Computed values

At the r²SCAN level, SnGe2Se2Te [P3m1] (+0.75% uniaxial strain along [11-20]) shows a calculated direct gap Eg,dir of 0.522 eV.